DFT results

The band of the C-C stretch of CH3 bonded to C (mixed with the wag of CH2 bonded to C and Si; one mode per cell) at the reacting site after the step Si-H* + Si(nPr)(OMe)3 → Si-Si(nPr)(OMe)2* + MeOH on H/Si(100)-(2×1) at 1 ML coverage (one H on each dimerized Si) (1.2 nm² surface cell) was studied in DFT (PBEsol) (remark: not checked against measurements; the product may have lower forms), where its integrated IR absorption intensity per cell, polarised along the surface normal equals 0.2 km/mol.

Within rev-vdW-DF2, the band of the O-H stretch of weakly hydrogen-bonded OH bonded to Si (2 modes per cell) at the reacting site after the step O-H* + O-MoCl4* → (O)2MoCl3* + HCl (earlier: MoCl5 binds at O-H and loses Cl as HCl) on amorphous SiO2 with 4.1 OH per nm² (1.5 nm² cell) (remark: not checked against measurements; one small patch, and a learned potential made the glass; the product may have lower forms) is found to have an integrated IR absorption intensity per cell, polarised along the surface normal of 130 km/mol.